Relaxed structures from a DFT study of the ligand transfer Cl* + Al(CH3)3 → CH3* + AlCl(CH3)2, which hands CH3 to a top Ga atom (originally bonded to 3 N and 2 Cl) on GaN(0001), with three Cl for every four top Ga atoms

They can include metastable forms and reference structures, such as a clean host or a free molecule. Learned potentials proposed many of the starting structures, and made any amorphous part.

A slab (Cl9Ga48H9N48), relaxed in r2SCAN+rVV10 with the first 57 atoms held:
114
Lattice="11.0056 0 0 -5.5028 9.5311 0 0 0 27.5" pbc="T T F"
H 1.829 0.009 6
H -0.906 1.589 6
H 1.829 3.167 6
H 7.332 3.187 6
H 4.597 4.766 6
H 7.332 6.345 6
H 1.829 6.364 6
H -0.906 7.943 6
H 1.829 9.522 6
N 7.339 0.003 7.02
N 4.586 1.589 6.954
N 10.085 1.589 7.02
N 1.836 3.18 7.02
N 7.339 3.174 7.02
N -0.917 4.766 6.954
N 4.582 4.766 7.02
N -3.667 6.357 7.02
N 1.836 6.351 7.02
N -0.921 7.943 7.02
N 4.586 7.943 6.954
N -3.667 9.528 7.02
Ga 3.708 0.068 7.603
Ga 0.917 1.589 7.639
Ga 6.341 1.589 7.603
Ga 3.708 3.109 7.603
Ga -1.795 3.245 7.603
Ga 0.838 4.766 7.603
Ga 6.42 4.766 7.639
Ga -1.795 6.286 7.603
Ga 3.708 6.422 7.603
Ga 0.917 7.943 7.639
Ga 6.341 7.943 7.603
Ga 3.708 9.463 7.603
N 3.668 0 9.56
N 9.171 0 9.56
N 0.917 1.589 9.56
N 6.42 1.589 9.56
N -1.834 3.177 9.56
N 3.668 3.177 9.56
N 0.917 4.766 9.56
N 6.42 4.766 9.56
N -1.834 6.354 9.56
N 3.668 6.354 9.56
N -4.586 7.943 9.56
N 0.917 7.943 9.56
Ga 1.834 0 10.198
Ga 7.337 0 10.198
Ga -0.917 1.589 10.198
Ga 4.586 1.589 10.198
Ga 1.834 3.177 10.198
Ga 7.337 3.177 10.198
Ga -0.917 4.766 10.198
Ga 4.586 4.766 10.198
Ga -3.669 6.354 10.198
Ga 1.834 6.354 10.198
Ga -0.917 7.943 10.198
Ga 4.586 7.943 10.198
N 1.844 0.002 12.144
N 7.311 0.017 12.129
N 4.576 1.579 12.144
N 10.085 1.58 12.144
N 1.828 3.184 12.144
N 7.363 3.199 12.147
N 4.591 4.732 12.147
N -0.904 4.762 12.144
N 1.862 6.368 12.129
N 7.305 6.366 12.148
N -0.919 7.912 12.129
N 4.582 7.956 12.144
Ga 9.137 0 12.78
Ga 0.917 1.589 12.779
Ga 6.411 1.626 12.773
Ga -1.804 3.178 12.817
Ga 3.654 3.15 12.817
Ga 0.935 4.795 12.78
Ga 6.42 4.766 12.817
Ga -1.862 6.327 12.774
Ga 3.706 6.343 12.774
Ga 0.917 7.943 12.754
Ga 6.404 7.968 12.817
Ga -1.817 9.501 12.78
N 9.064 0.013 14.726
N 0.917 1.589 14.706
N 6.394 1.676 14.702
N 0.982 4.853 14.726
N -1.896 6.287 14.704
N 3.757 6.334 14.703
N 0.917 7.943 14.682
N -1.791 9.431 14.726
N 3.629 3.105 14.787
N -1.752 3.179 14.786
N 6.42 4.766 14.767
N 6.377 8.013 14.787
Ga 7.223 0.041 15.336
Ga 1.927 6.432 15.336
Ga -0.896 7.823 15.337
Ga 1.87 0.043 15.391
Ga 4.57 1.501 15.442
Ga 10.108 1.536 15.391
Ga 1.78 3.186 15.392
Ga 7.384 3.206 15.406
Ga 4.587 4.71 15.407
Ga -0.833 4.794 15.442
Ga 7.288 6.38 15.407
Ga 4.518 8 15.443
Cl 10.456 0.31 17.293
Cl 5.996 0.354 17.257
Cl 2.759 0.962 17.292
Cl 0.536 3.502 17.291
Cl -0.551 6.614 17.26
Cl 2.806 7.342 17.258
Cl 7.834 3.244 17.531
Cl 4.392 4.304 17.532
Cl 7.032 6.753 17.532

A slab (AlC3Cl9Ga48H18N48), relaxed in r2SCAN+rVV10 with the first 57 atoms held:
127
Lattice="11.0056 0 0 -5.5028 9.5311 0 0 0 27.5" pbc="T T F"
H 1.829 0.009 6
H -0.906 1.589 6
H 1.829 3.167 6
H 7.332 3.187 6
H 4.597 4.766 6
H 7.332 6.345 6
H 1.829 6.364 6
H -0.906 7.943 6
H 1.829 9.522 6
N 7.339 0.003 7.02
N 4.586 1.589 6.954
N 10.085 1.589 7.02
N 1.836 3.18 7.02
N 7.339 3.174 7.02
N -0.917 4.766 6.954
N 4.582 4.766 7.02
N -3.667 6.357 7.02
N 1.836 6.351 7.02
N -0.921 7.943 7.02
N 4.586 7.943 6.954
N -3.667 9.528 7.02
Ga 3.708 0.068 7.603
Ga 0.917 1.589 7.639
Ga 6.341 1.589 7.603
Ga 3.708 3.109 7.603
Ga -1.795 3.245 7.603
Ga 0.838 4.766 7.603
Ga 6.42 4.766 7.639
Ga -1.795 6.286 7.603
Ga 3.708 6.422 7.603
Ga 0.917 7.943 7.639
Ga 6.341 7.943 7.603
Ga 3.708 9.463 7.603
N 3.668 0 9.56
N 9.171 0 9.56
N 0.917 1.589 9.56
N 6.42 1.589 9.56
N -1.834 3.177 9.56
N 3.668 3.177 9.56
N 0.917 4.766 9.56
N 6.42 4.766 9.56
N -1.834 6.354 9.56
N 3.668 6.354 9.56
N -4.586 7.943 9.56
N 0.917 7.943 9.56
Ga 1.834 0 10.198
Ga 7.337 0 10.198
Ga -0.917 1.589 10.198
Ga 4.586 1.589 10.198
Ga 1.834 3.177 10.198
Ga 7.337 3.177 10.198
Ga -0.917 4.766 10.198
Ga 4.586 4.766 10.198
Ga -3.669 6.354 10.198
Ga 1.834 6.354 10.198
Ga -0.917 7.943 10.198
Ga 4.586 7.943 10.198
N 1.844 0.001 12.144
N 7.311 0.018 12.129
N 4.575 1.579 12.144
N 10.085 1.581 12.146
N 1.828 3.185 12.144
N 7.363 3.197 12.15
N 4.591 4.733 12.147
N -0.904 4.761 12.145
N 1.862 6.368 12.128
N 7.306 6.367 12.146
N -0.918 7.912 12.128
N 4.582 7.958 12.143
Ga 9.137 0.001 12.782
Ga 0.919 1.588 12.778
Ga 6.408 1.625 12.775
Ga -1.804 3.178 12.82
Ga 3.654 3.152 12.818
Ga 0.935 4.796 12.781
Ga 6.42 4.767 12.814
Ga -1.862 6.328 12.772
Ga 3.706 6.345 12.773
Ga 0.918 7.942 12.754
Ga 6.404 7.968 12.819
Ga -1.817 9.501 12.78
N 9.063 0.015 14.727
N 0.92 1.589 14.705
N 6.386 1.673 14.707
N 0.983 4.853 14.727
N -1.895 6.289 14.699
N 3.758 6.338 14.7
N 0.919 7.941 14.68
N -1.791 9.429 14.725
N 3.629 3.109 14.786
N -1.755 3.18 14.797
N 6.421 4.768 14.765
N -4.627 8.013 14.787
Ga 7.224 0.039 15.34
Ga 1.929 6.433 15.339
Ga -0.893 7.823 15.334
Ga 1.87 0.043 15.395
Ga 4.559 1.502 15.449
Ga 10.113 1.534 15.393
Ga 1.78 3.187 15.393
Ga 7.375 3.203 15.39
Ga 4.587 4.716 15.401
Ga -0.831 4.802 15.442
Ga 7.291 6.383 15.407
Ga 4.52 8.003 15.449
Cl 6.039 0.33 17.267
Cl 10.492 0.287 17.282
Cl 2.798 0.975 17.285
Cl 0.548 3.485 17.297
Cl -0.542 6.592 17.252
Cl 2.818 7.332 17.261
Cl 7.85 3.237 17.532
Cl 4.419 4.323 17.527
Cl 7.061 6.744 17.533
H 4.625 2.24 19.402
H 8.462 0.629 19.753
H 9.51 2.025 20.026
H 5.244 0.794 20.201
C 5.229 1.886 20.241
H 6.348 5.188 20.214
Al 7.015 2.699 20.279
H -2.9 5.05 20.292
C 8.59 1.534 20.355
C 7.169 4.614 20.652
H 4.677 2.17 21.145
H 8.765 1.197 21.384
H 7.134 4.791 21.733

A slab (AlC3Cl9Ga48H18N48), relaxed in r2SCAN+rVV10 with the first 57 atoms held:
127
Lattice="11.0056 0 0 -5.5028 9.5311 0 0 0 27.5" pbc="T T F"
H 1.829 0.009 6
H -0.906 1.589 6
H 1.829 3.167 6
H 7.332 3.187 6
H 4.597 4.766 6
H 7.332 6.345 6
H 1.829 6.364 6
H -0.906 7.943 6
H 1.829 9.522 6
N 7.339 0.003 7.02
N 4.586 1.589 6.954
N 10.085 1.589 7.02
N 1.836 3.18 7.02
N 7.339 3.174 7.02
N -0.917 4.766 6.954
N 4.582 4.766 7.02
N -3.667 6.357 7.02
N 1.836 6.351 7.02
N -0.921 7.943 7.02
N 4.586 7.943 6.954
N -3.667 9.528 7.02
Ga 3.708 0.068 7.603
Ga 0.917 1.589 7.639
Ga 6.341 1.589 7.603
Ga 3.708 3.109 7.603
Ga -1.795 3.245 7.603
Ga 0.838 4.766 7.603
Ga 6.42 4.766 7.639
Ga -1.795 6.286 7.603
Ga 3.708 6.422 7.603
Ga 0.917 7.943 7.639
Ga 6.341 7.943 7.603
Ga 3.708 9.463 7.603
N 3.668 0 9.56
N 9.171 0 9.56
N 0.917 1.589 9.56
N 6.42 1.589 9.56
N -1.834 3.177 9.56
N 3.668 3.177 9.56
N 0.917 4.766 9.56
N 6.42 4.766 9.56
N -1.834 6.354 9.56
N 3.668 6.354 9.56
N -4.586 7.943 9.56
N 0.917 7.943 9.56
Ga 1.834 0 10.198
Ga 7.337 0 10.198
Ga -0.917 1.589 10.198
Ga 4.586 1.589 10.198
Ga 1.834 3.177 10.198
Ga 7.337 3.177 10.198
Ga -0.917 4.766 10.198
Ga 4.586 4.766 10.198
Ga -3.669 6.354 10.198
Ga 1.834 6.354 10.198
Ga -0.917 7.943 10.198
Ga 4.586 7.943 10.198
N 1.844 0.001 12.144
N 7.311 0.018 12.13
N 4.576 1.578 12.144
N 10.085 1.581 12.146
N 1.828 3.184 12.144
N 7.364 3.197 12.149
N 4.592 4.731 12.147
N -0.904 4.761 12.145
N 1.861 6.368 12.128
N 7.305 6.367 12.147
N -0.917 7.912 12.128
N 4.581 7.957 12.143
Ga 9.137 0.001 12.782
Ga 0.917 1.588 12.779
Ga 6.41 1.626 12.778
Ga 3.654 3.149 12.815
Ga -1.804 3.179 12.823
Ga 0.934 4.795 12.78
Ga 6.423 4.765 12.814
Ga -1.861 6.329 12.773
Ga 3.705 6.344 12.767
Ga 0.918 7.943 12.755
Ga 6.403 7.969 12.818
Ga -1.817 9.5 12.779
N 9.065 0.014 14.728
N 0.919 1.588 14.705
N 6.391 1.676 14.708
N 0.982 4.852 14.726
N -1.896 6.291 14.7
N 3.756 6.334 14.695
N 0.92 7.943 14.683
N -1.79 9.429 14.723
N 3.63 3.105 14.787
N -1.751 3.181 14.797
N 6.423 4.766 14.765
N 6.374 8.014 14.787
Ga 7.225 0.042 15.34
Ga 1.927 6.432 15.336
Ga -0.893 7.823 15.338
Ga 1.87 0.042 15.393
Ga 4.566 1.496 15.449
Ga 10.111 1.537 15.396
Ga 1.778 3.186 15.391
Ga 7.383 3.206 15.416
Ga 4.588 4.716 15.375
Ga -0.832 4.801 15.447
Ga 7.291 6.384 15.404
Ga 4.516 8 15.448
Cl 6.011 0.33 17.264
Cl 10.462 0.321 17.298
Cl 2.776 0.948 17.289
Cl 0.572 3.491 17.302
Cl -0.529 6.587 17.251
Cl 2.845 7.332 17.252
Cl 7.807 3.248 17.545
Cl 4.394 4.257 17.514
Cl 7.037 6.745 17.526
H 1.755 5.272 19.416
H 4.968 2.241 19.927
H 3.201 2.229 20.002
H 6.611 5.145 20.21
Al 4.086 4.638 20.329
C 2.352 5.558 20.288
H 2.427 6.648 20.292
H 5.705 6.659 20.289
C 4.1 2.68 20.43
C 5.738 5.63 20.656
H 1.755 5.275 21.163
H 4.149 2.349 21.474
H 5.931 5.69 21.734

A slab (AlC3Cl9Ga48H18N48), relaxed in r2SCAN+rVV10 with the first 57 atoms held:
127
Lattice="11.0056 0 0 -5.5028 9.5311 0 0 0 27.5" pbc="T T F"
H 1.829 0.009 6
H -0.906 1.589 6
H 1.829 3.167 6
H 7.332 3.187 6
H 4.597 4.766 6
H 7.332 6.345 6
H 1.829 6.364 6
H -0.906 7.943 6
H 1.829 9.522 6
N 7.339 0.003 7.02
N 4.586 1.589 6.954
N 10.085 1.589 7.02
N 1.836 3.18 7.02
N 7.339 3.174 7.02
N -0.917 4.766 6.954
N 4.582 4.766 7.02
N -3.667 6.357 7.02
N 1.836 6.351 7.02
N -0.921 7.943 7.02
N 4.586 7.943 6.954
N -3.667 9.528 7.02
Ga 3.708 0.068 7.603
Ga 0.917 1.589 7.639
Ga 6.341 1.589 7.603
Ga 3.708 3.109 7.603
Ga -1.795 3.245 7.603
Ga 0.838 4.766 7.603
Ga 6.42 4.766 7.639
Ga -1.795 6.286 7.603
Ga 3.708 6.422 7.603
Ga 0.917 7.943 7.639
Ga 6.341 7.943 7.603
Ga 3.708 9.463 7.603
N 3.668 0 9.56
N 9.171 0 9.56
N 0.917 1.589 9.56
N 6.42 1.589 9.56
N -1.834 3.177 9.56
N 3.668 3.177 9.56
N 0.917 4.766 9.56
N 6.42 4.766 9.56
N -1.834 6.354 9.56
N 3.668 6.354 9.56
N -4.586 7.943 9.56
N 0.917 7.943 9.56
Ga 1.834 0 10.198
Ga 7.337 0 10.198
Ga -0.917 1.589 10.198
Ga 4.586 1.589 10.198
Ga 1.834 3.177 10.198
Ga 7.337 3.177 10.198
Ga -0.917 4.766 10.198
Ga 4.586 4.766 10.198
Ga -3.669 6.354 10.198
Ga 1.834 6.354 10.198
Ga -0.917 7.943 10.198
Ga 4.586 7.943 10.198
N 1.842 0.002 12.147
N 7.314 0.013 12.124
N 4.578 1.577 12.145
N 10.086 1.579 12.144
N 1.829 3.183 12.147
N 7.366 3.204 12.141
N 4.589 4.729 12.147
N -0.904 4.764 12.143
N 1.86 6.37 12.128
N 7.306 6.366 12.149
N -0.923 7.914 12.132
N 4.582 7.952 12.142
Ga 0.915 1.588 12.788
Ga 6.422 1.627 12.756
Ga 3.655 3.147 12.819
Ga -1.802 3.179 12.817
Ga 0.934 4.796 12.777
Ga 6.417 4.766 12.817
Ga -1.863 6.327 12.782
Ga 3.703 6.34 12.771
Ga 0.913 7.944 12.755
Ga 6.402 7.968 12.819
Ga -1.821 9.503 12.787
Ga 3.637 9.529 12.777
N 9.07 0.006 14.719
N 0.914 1.588 14.717
N 6.424 1.677 14.676
N 0.983 4.855 14.719
N -1.897 6.288 14.714
N 3.749 6.323 14.7
N 0.91 7.948 14.685
N -1.798 9.444 14.739
N 3.634 3.092 14.798
N -1.749 3.182 14.783
N 6.412 4.764 14.764
N 6.368 8.011 14.79
Ga 7.232 0.041 15.33
Ga 1.921 6.434 15.331
Ga 1.858 0.036 15.403
Ga 4.615 1.501 15.402
Ga 10.1 1.539 15.403
Ga 1.778 3.189 15.394
Ga 7.391 3.212 15.4
Ga 4.585 4.707 15.418
Ga -0.829 4.791 15.447
Ga 7.283 6.376 15.414
Ga -0.904 7.831 15.353
Ga 4.508 7.987 15.43
Cl 5.909 0.419 17.221
Cl 2.807 7.393 17.238
Cl 10.328 0.433 17.344
Cl 0.548 3.544 17.286
Cl -0.562 6.657 17.28
Cl 2.616 0.798 17.384
Cl 7.803 3.271 17.527
Cl 4.33 4.308 17.537
Cl 6.97 6.733 17.527
H 5.799 8.563 19.833
H 2.091 3.148 19.935
H -0.891 9.014 19.909
H 4.8 1.241 19.992
H 0.488 2.428 20.136
Al 2.31 0.592 20.321
C 4.255 0.389 20.408
H -3.823 7.605 20.368
C 1.527 2.379 20.471
C -4.346 8.554 20.507
H 4.569 0.305 21.455
H 1.528 2.679 21.526
H -4.762 8.541 21.523

A slab (CCl8Ga48H12N48), relaxed in r2SCAN+rVV10 with the first 57 atoms held:
117
Lattice="11.0056 0 0 -5.5028 9.5311 0 0 0 27.5" pbc="T T F"
H 1.829 0.009 6
H -0.906 1.589 6
H 1.829 3.167 6
H 7.332 3.187 6
H 4.597 4.766 6
H 7.332 6.345 6
H 1.829 6.364 6
H -0.906 7.943 6
H 1.829 9.522 6
N 7.339 0.003 7.02
N 4.586 1.589 6.954
N 10.085 1.589 7.02
N 1.836 3.18 7.02
N 7.339 3.174 7.02
N -0.917 4.766 6.954
N 4.582 4.766 7.02
N -3.667 6.357 7.02
N 1.836 6.351 7.02
N -0.921 7.943 7.02
N 4.586 7.943 6.954
N -3.667 9.528 7.02
Ga 3.708 0.068 7.603
Ga 0.917 1.589 7.639
Ga 6.341 1.589 7.603
Ga 3.708 3.109 7.603
Ga -1.795 3.245 7.603
Ga 0.838 4.766 7.603
Ga 6.42 4.766 7.639
Ga -1.795 6.286 7.603
Ga 3.708 6.422 7.603
Ga 0.917 7.943 7.639
Ga 6.341 7.943 7.603
Ga 3.708 9.463 7.603
N 3.668 0 9.56
N 9.171 0 9.56
N 0.917 1.589 9.56
N 6.42 1.589 9.56
N -1.834 3.177 9.56
N 3.668 3.177 9.56
N 0.917 4.766 9.56
N 6.42 4.766 9.56
N -1.834 6.354 9.56
N 3.668 6.354 9.56
N -4.586 7.943 9.56
N 0.917 7.943 9.56
Ga 1.834 0 10.198
Ga 7.337 0 10.198
Ga -0.917 1.589 10.198
Ga 4.586 1.589 10.198
Ga 1.834 3.177 10.198
Ga 7.337 3.177 10.198
Ga -0.917 4.766 10.198
Ga 4.586 4.766 10.198
Ga -3.669 6.354 10.198
Ga 1.834 6.354 10.198
Ga -0.917 7.943 10.198
Ga 4.586 7.943 10.198
N 7.366 0.023 12.145
N 4.589 1.548 12.14
N -0.906 1.591 12.143
N 1.852 3.18 12.127
N 7.298 3.195 12.142
N -0.918 4.747 12.127
N 4.579 4.77 12.144
N -3.668 6.354 12.149
N 1.819 6.367 12.127
N -0.918 7.935 12.145
N 1.837 0.004 12.152
N 4.584 7.941 12.153
Ga 0.919 4.763 12.749
Ga 9.199 0.006 12.821
Ga 0.934 1.605 12.781
Ga 6.409 1.591 12.819
Ga 3.697 3.143 12.765
Ga 9.136 3.169 12.751
Ga 6.399 4.79 12.823
Ga -1.826 6.331 12.774
Ga 3.646 6.358 12.778
Ga -4.585 7.945 12.805
Ga 0.926 7.976 12.757
Ga -1.837 9.511 12.841
N 0.964 1.647 14.725
N 3.725 3.107 14.682
N 9.093 3.163 14.673
N 0.92 4.764 14.688
N -1.807 6.272 14.72
N 3.591 6.365 14.727
N 6.417 7.943 14.742
N 0.943 8.015 14.68
N 9.252 0.031 14.806
N 6.409 1.594 14.755
N 6.352 4.828 14.8
N -1.843 9.447 14.818
Ga 1.911 3.23 15.325
Ga -0.9 4.674 15.333
Ga 4.481 4.762 15.344
Ga 1.753 6.386 15.336
Ga -0.878 7.846 15.341
Ga 1.81 0 15.421
Ga 7.377 0.049 15.399
Ga -0.863 1.677 15.352
Ga 7.275 3.197 15.4
Ga -3.649 6.382 15.43
Ga 4.597 7.913 15.429
Ga 4.599 1.533 15.566
Cl -0.461 3.254 17.195
Cl 2.925 4.31 17.208
Cl 0.329 6.693 17.198
Cl 7.635 0.084 17.545
Cl 1.181 0.377 17.482
C 4.48 1.301 17.503
Cl 7.151 3.536 17.536
Cl -2.97 6.852 17.457
Cl 4.632 7.184 17.482
H 4.578 0.235 17.734
H 3.516 1.628 17.882
H 5.272 1.83 18.023

A slab (AlC3Cl9Ga48H18N48), relaxed in r2SCAN+rVV10 with the first 57 atoms held:
127
Lattice="11.0056 0 0 -5.5028 9.5311 0 0 0 27.5" pbc="T T F"
H 1.829 0.009 6
H -0.906 1.589 6
H 1.829 3.167 6
H 7.332 3.187 6
H 4.597 4.766 6
H 7.332 6.345 6
H 1.829 6.364 6
H -0.906 7.943 6
H 1.829 9.522 6
N 7.339 0.003 7.02
N 4.586 1.589 6.954
N 10.085 1.589 7.02
N 1.836 3.18 7.02
N 7.339 3.174 7.02
N -0.917 4.766 6.954
N 4.582 4.766 7.02
N -3.667 6.357 7.02
N 1.836 6.351 7.02
N -0.921 7.943 7.02
N 4.586 7.943 6.954
N -3.667 9.528 7.02
Ga 3.708 0.068 7.603
Ga 0.917 1.589 7.639
Ga 6.341 1.589 7.603
Ga 3.708 3.109 7.603
Ga -1.795 3.245 7.603
Ga 0.838 4.766 7.603
Ga 6.42 4.766 7.639
Ga -1.795 6.286 7.603
Ga 3.708 6.422 7.603
Ga 0.917 7.943 7.639
Ga 6.341 7.943 7.603
Ga 3.708 9.463 7.603
N 3.668 0 9.56
N 9.171 0 9.56
N 0.917 1.589 9.56
N 6.42 1.589 9.56
N -1.834 3.177 9.56
N 3.668 3.177 9.56
N 0.917 4.766 9.56
N 6.42 4.766 9.56
N -1.834 6.354 9.56
N 3.668 6.354 9.56
N -4.586 7.943 9.56
N 0.917 7.943 9.56
Ga 1.834 0 10.198
Ga 7.337 0 10.198
Ga -0.917 1.589 10.198
Ga 4.586 1.589 10.198
Ga 1.834 3.177 10.198
Ga 7.337 3.177 10.198
Ga -0.917 4.766 10.198
Ga 4.586 4.766 10.198
Ga -3.669 6.354 10.198
Ga 1.834 6.354 10.198
Ga -0.917 7.943 10.198
Ga 4.586 7.943 10.198
N 1.833 0.011 12.148
N 7.362 0.022 12.148
N -0.902 1.583 12.141
N 4.588 1.553 12.144
N 1.863 3.187 12.126
N -0.921 4.734 12.129
N 4.586 4.778 12.143
N -3.661 6.35 12.145
N 1.81 6.376 12.125
N -0.928 7.936 12.145
N 4.579 7.935 12.146
N 7.304 3.192 12.151
Ga 0.919 4.765 12.742
Ga 9.199 0.001 12.819
Ga 0.935 1.618 12.779
Ga 6.408 1.59 12.822
Ga 9.144 3.149 12.77
Ga 3.708 3.158 12.777
Ga 6.404 4.79 12.824
Ga -1.819 6.323 12.775
Ga 3.635 6.355 12.775
Ga -4.586 7.944 12.77
Ga 0.909 7.981 12.769
Ga -1.843 9.515 12.84
N 0.98 1.676 14.72
N 9.116 3.107 14.702
N 3.757 3.15 14.695
N 0.921 4.769 14.671
N -1.796 6.249 14.722
N 3.561 6.367 14.721
N 6.415 7.938 14.699
N 0.893 8.027 14.694
N 9.252 0.001 14.793
N 6.407 1.594 14.769
N 6.378 4.831 14.807
N -1.87 9.463 14.814
Ga 1.932 3.256 15.315
Ga -0.888 4.647 15.331
Ga 1.722 6.396 15.328
Ga 1.775 0.005 15.376
Ga 7.375 0.036 15.391
Ga -0.828 1.615 15.447
Ga 7.296 3.19 15.376
Ga 4.502 4.813 15.415
Ga -3.633 6.403 15.393
Ga -0.934 7.851 15.407
Ga 4.603 7.888 15.39
Ga 4.585 1.55 15.553
Cl -0.53 3.463 17.248
Cl 0.549 0.346 17.289
Cl 2.823 4.159 17.255
Cl 0.498 6.71 17.253
Cl 4.932 6.706 17.307
Cl -2.751 7.32 17.298
Cl 7.761 0.113 17.526
C 4.411 1.264 17.48
Cl 7.091 3.628 17.546
H 4.882 0.313 17.746
H 3.358 1.208 17.766
H 4.883 2.041 18.075
H -1.672 5.271 19.619
Cl 9.536 1.755 20.105
H 7.687 5.733 20.065
H 6.032 1.497 20.208
Al 7.954 3.183 20.173
C -2.502 5.043 20.292
H 5.391 3.138 20.383
C 6.214 2.474 20.661
H -2.159 5.271 21.307
H 6.157 2.333 21.745
